DFT results

Q: What does r²SCAN ΔSCF on r²SCAN+rVV10 geometries give for a surface In atom (bonded to 5 O, and to N of the adsorbate; 1.0 Å below the adsorbate-free surface's top heavy atom; one of 2 alike) beside intact adsorbed SiMe2(NMe2)2 on C-type (bixbyite) In2O3(111) without adsorbates (adsorbate coverage of 0.56 per nm²) (remark: its lab check passed, but had no case like this; its calibration, in a metal, may not carry over)?
A: The core-level In 3d5/2 binding energy (from the vacuum level of the adsorbate-free surface, calibrated to one measured line) is 449.48 eV.